Ga6As5N (P31m) by r2SCAN → bulk modulus 84 GPa
Hf4ZrS10 (P-3m1), vanadium substitutional on Hf (site 1 of 2), 1-in-12 replacement by rVV10 → M_tot per cell 1 μ_B, maximum local spin moment 1.073 μ_B
Mo2P3 (P-6m2), neutral Mo monovacancy (V_Mo), supercell of 35 atoms, under phosphorus-rich conditions by HSE06 (remark: doubtful: it includes the strain energy of another functional's geometry) → E_f 2.8 eV
Ba2Zn2SiSn (P-6m2) by r2SCAN → N(E) within ~0.2 eV of E_F 0.242 states/eV per atom